Computed values

Compound	Case	Method	Remark	Equilibrium charge state for EF = E_VBM of 4H-SiC [e]	Stable charge state at the CBM of 4H-SiC [e]
Ti on Si's site with added H near the interface of nitrided SiO2 on the polar faces of 4H-SiC	3.1 Å into the 4H-SiC from interface 1, the Si face, (0001), of 4H-SiC against nitrided SiO2	DFT-r2SCAN	one site in one model; shallow levels aren't counted; its depth differs with its charge	1	-1
C interstitial near the Al2O3/4H-SiC(0001) interface	0.7 Å into the amorphous Al2O3 from interface 1, the Si face, (0001), of 4H-SiC against Al2O3, bonded to 1 C + 3 Si at charge +2, bonded to 4 Si at charge -2	TASK	one site in one model; shallow levels aren't counted; includes a wider rearrangement of the stack; the defect moves or rebonds away from this site; its depth differs with its charge	2	-2